Calculated properties

## (101̄0) hexagonal In₃P₂As surface (P6₃mc), 10.9 Å thick film
GGA-PBEsol results
ionization energy: 4.98 eV

## Na₄InBr₅, thin (100)-oriented layer, roughly 14 Å in thickness, a {310} face of the cubic parent, outermost sodium substituted with potassium
HISS results
ionization energy: 4.13 eV

## HfZrS₂Te₂, neutral vacant zirconium site (Va_Zr) in a sheet, periodic cell with 36 atoms
HISS results
remark: doubtful
ionization energy: 6.24 eV

## monoclinic Sn₂ZrF₈ (C2/m), 2D sheet, layer number N = 1
r2SCAN+rVV10 results
ionization energy: 6.86 eV

## LuSF (R-3m), (11-20) surface, 7.8 Å film
MS-PBEl results
ionization energy: 5.56 eV

## SrLa2S2F4 (I4/mmm), (100) surface, 4.0 Å film
r2SCAN+SOC results
ionization energy: 5.77 eV

## MnCoO4 (Imma), (110) surface, 6.0 Å film
r2SCAN+rVV10 results
ionization energy: 6.73 eV

## (010) orthorhombic P₄N₆O surface (Pnnm), 10.3 Å thick film
HSE results
ionization energy: 7.42 eV

## (101̄0) rhombohedral InSnBr₃ surface (R3̄), 4.5 Å thick film
HSE results
ionization energy: 6.23 eV

## (112̄0) trigonal NaLiBe₂As₂ surface (P3̄m1), 7.6 Å thick film
TASK results
ionization energy: 4.46 eV

## (010) wolframite-type magnesium molybdate surface (P2/c), 17.1 Å thick film
r²SCAN results
ionization energy: 7.12 eV

## CoO₈Cl₂, selenium incorporated on the chlorine sublattice (Se_Cl) in a sheet, 1-in-6 replacement
HSE results
remark: doubtful
ionization energy: 8.64 eV

## (010) monoclinic BeHg₄Te₅ surface (Cm), 4.5 Å thick film
HSEsol results
ionization energy: 5.59 eV

## (100) tetragonal Rb₄OBr₂ surface (I4/mmm), 8.1 Å thick film
r²SCAN results
ionization energy: 2.16 eV

## (100) orthorhombic ScTaCo₂Bi₂ surface (Pmn2₁), 4.3 Å thick film
HISS+SOC results
ionization energy: 4.33 eV

## monoclinic AsSe₂ (C2/m), 2D sheet, number of layers: 5
r2SCAN+rVV10 results
ionization energy: 5.18 eV

## (100) tetragonal Sr₂Cu₂CoO₂Se₂ surface (I4/mmm), 5.8 Å thick film
HSE results
ionization energy: 3.53 eV

## As2O3 (C2), sheet, 4 layers
rVV10 results
ionization energy: 6.07 eV

## orthorhombic AlOCl (aluminum oxide chloride) (Pca2₁), 2D sheet, layer number N = 1
LDA results
ionization energy: 8.11 eV

## (010) monoclinic Rb₂Se₅ surface (C2/m), 17.0 Å thick film
WC results
ionization energy: 4.33 eV

## LuSeO3F (P21/m), (010) surface, 13.8 Å film
GGA-PBEsol results
ionization energy: 6.81 eV

## (100) orthorhombic AgPS surface (Pnma), 11.8 Å thick film
r2SCAN+rVV10 results
ionization energy: 4.68 eV

## HfPtS₃Se, phosphorus incorporated on the selenium sublattice (P_Se) in a sheet, 25% P-doped
GGA-PBEsol results
remark: doubtful
ionization energy: 6.00 eV

## cotunnite (lead dichloride), (110) facet, 3.6 Å thick film
HSE results
ionization energy: 7.21 eV